According to r2SCAN+rVV10, Sr3GeH2 in Cmcm has an electron band mass of 0.25 m0.

At the r2SCAN+rVV10 level, Cd1 K2 Si1 Te4 in Fmm2, orthorhombic ((010) biaxial strain, ε∥ = +2.25%, ε⊥ = 0) (remark: doubtful) shows an electron band mass of 0.61 m0.

According to DFT (PBEsol), Al2 Be8 Co1 Ir1 in P-4m2, tetragonal (-1% strain applied along the [100] axis) (remark: doubtful) has an electron band mass of 0.39 m0.

At the r2SCAN meta-GGA level, Cs4Li3AgTi2Te8 in C2 (+1% biaxial strain in the (001) plane) shows an electron band mass of 2.02 m0.

At the rev-vdW-DF2 level, MoSe2 in P-6m2 shows an electron band mass of 0.59 m0. In the lab, MoSe2 (P63/mmc) shows an electron mass of 0.8 m_e (monolayer).

At the HSE06 hybrid DFT level, B2 C1 S1 in I-42d, tetragonal shows an electron band mass of 0.35 m0.

According to DFT-LDA, ordered Hg0.2Zn0.8Te in R3m, rhombohedral has an electron band mass of 0.06 m0.

According to rev-vdW-DF2, Ga2 In2 S3 Se1 in R3m, rhombohedral has an electron band mass of 0.13 m0.

At the r2SCAN meta-GGA level, Cs2 Ir1 O6 Rb1 in Fm-3m, cubic shows an electron band mass of 1.26 m0.

At the DFT (PBEsol) level, BN in P42/mnm shows an electron band mass of 0.43 m0.

At the DFT (PBEsol) level, monoclinic Cu2GeS3 (under biaxial strain of -2% in the (100) plane) (remark: doubtful: the gap is so narrow that the bands may be inverted) shows an electron band mass of 0.08 m0.

According to DFT (PBEsol), Al1 As3 Ga2 in C222, orthorhombic has an electron band mass of 0.06 m0.

According to DFT (PBEsol), Na1 Nb1 O3 in P4mm, tetragonal ([001]–[110] shear strain: +1.8%) has an electron band mass of 0.46 m0.

According to r2SCAN+D3(BJ), C2H7N3O2 in P-1, triclinic has an electron band mass of 3.21 m0.

According to r2SCAN meta-GGA, Hg1 Mg1 Se3 Te1 Zn2 in Cm, monoclinic (under biaxial strain of -1.5% in the (001) plane) has an electron band mass of 0.13 m0.

According to r2SCAN+rVV10, Li2 Mg1 Na2 Te4 Zn1 in Cm, monoclinic has an electron band mass of 0.20 m0.

According to N12, Cd2ZnHgTe4 in Pmm2 (remark: doubtful: the gap is so narrow that the bands may be inverted) has an electron band mass of 0.03 m0.

According to r2SCAN+D3(BJ), Br1 H1 I1 La1 in P3m1, trigonal has an electron band mass of 1.70 m0.

According to r2SCAN+D3(BJ), As1 C2 Cl4 N3 in Cmcm, orthorhombic (with the lattice vectors of C2Cl4N3P) has an electron band mass of 1.29 m0.

At the HSE06 hybrid DFT level, Zn2MgSi2O7 in P-421m shows an electron band mass of 0.40 m0.

At the HSE06+D3 level, SiCl2F3I in Cmce (remark: doubtful: it relaxed to a cell whose proportions differ from the given one's by over 8%) shows an electron band mass of 1.50 m0.

According to r2SCAN meta-GGA, Mg1 S1 Te3 Zn3 in Amm2, orthorhombic (-2% strain applied along the [100] axis) has an electron band mass of 0.15 m0.

According to TASK, Al1 B4 N5 in I-4, tetragonal (+3% strain applied along the [001] axis) has an electron band mass of 0.39 m0.

According to r2SCAN meta-GGA, Ga1 Na1 Te2 in Cccm, orthorhombic has an electron band mass of 0.42 m0.

According to optB88-vdW, BaSrSn2Se4 in P2/m has an electron band mass of 0.23 m0.

According to r2SCAN meta-GGA, Sr3NiN2O in P4/mmm (-0.75% biaxial strain in the (001) plane) (remark: doubtful) has an electron band mass of 2.93 m0.

At the HSE06 hybrid DFT level, K3TeO3F3 in R3 shows an electron band mass of 0.68 m0.

According to DFT-LDA, Ag1 Ga1 S2 in P3m1, trigonal (-1.5% strain applied along the [11-20] axis) (remark: doubtful: the cells may differ in a second way, such as a distortion that only some of them made, so their differences needn't come from the stated change) has an electron band mass of 0.28 m0.

At the r2SCAN+D3(BJ) level, CH3Cl3Sn in Pnma, orthorhombic ([001]–[010] shear strain: +2.4%) shows an electron band mass of 0.74 m0.

According to r2SCAN meta-GGA, Li1 Na1 S6 Ta2 in Amm2, orthorhombic has an electron band mass of 0.83 m0.

According to r2SCAN+rVV10, C1 Se2 in Pa-3, cubic (under 0.5 GPa pressure) has an electron band mass of 1.62 m0.

According to BEEF-vdW, As1 O4 Ta1 in Cmc21, orthorhombic has an electron band mass of 2.41 m0.